First-principles data

crystal  space group  system  functional  remark  result
DyFePd4  P-6m2  on the lattice of DyFeNi4  PBEsol  -  net moment 1.17 μB/atom
Au$_3$Cu$_3$Sn$_2$  P$\bar{6}$m2  -  MACE-MPA-0 (machine-learned potential)  without LO-TO splitting  top optical phonon 164 cm-1
In$_5$Ga$_3$O$_{12}$  P1  +2% (001) biaxial strain  PET-OMAD-S (machine-learned potential)  -  volume 11.4 Å³/atom
RuCo$_3$Si$_8$  Cmmm  -2.25% (001) biaxial strain  PBEsol  -  longest distance from Ru to its first shell of neighbours 2.395 Å; strain normal to the (001) plane 2.423 %